BaTiO3 (No. 20), Ca_{Ba} center (site 1 of 2), 1/6 substitution
functional: r²SCAN
lattice constant a: 5.752 Å
lattice constant b: 9.859 Å
lattice constant c: 13.97 Å
change in volume per atom: -0.869 %

Sr2IrGaO6 (C2/m)
functional: r²SCAN
lattice constant a: 9.561 Å
lattice constant b: 5.508 Å
lattice constant c: 5.571 Å